Computed values

crystal & case & functional & remark & log10 of the rate per empty site in s⁻¹ for gas-phase reactant at 1 Torr crossing the barrier at 150 °C & log10 of the rate per empty site in s⁻¹ for gas-phase reactant at 1 Torr crossing the barrier at 250 °C & log10 of the rate per empty site in s⁻¹ for gas-phase reactant at 1 Torr crossing the barrier at 350 °C & log10 of the first-order rate constant in s⁻¹ for reaction of the adsorbed reactant at 150 °C & log10 of the first-order rate constant in s⁻¹ for reaction of the adsorbed reactant at 250 °C & log10 of the first-order rate constant in s⁻¹ for reaction of the adsorbed reactant at 350 °C \\
\hline
CoCl2(10-14) facet & ligand transfer Cl* + HCOOH → HCOO* + HCl, which hands HCOO to a top Co atom (originally bonded to 5 Cl), 1.49 nm² surface cell & transition-state theory on ωB97M-V//r²SCAN+rVV10 & r2SCAN+rVV10 missed its lab check on barriers; the products lie above the transition state & -0.3 & -0.1 & 0.1 & 1.4 & 3.5 & 4.9 \\